Computed values

When the (110) surface of Sr8Bi5I (I-4) is calculated with DD-RSH-CAM, as a correction to r²SCAN+rVV10, the ionization energy (IE) calculated with the DD-RSH-CAM hybrid functional is 3.71 eV and the E_vac − E_CBM (DD-RSH-CAM) is 2.42 eV.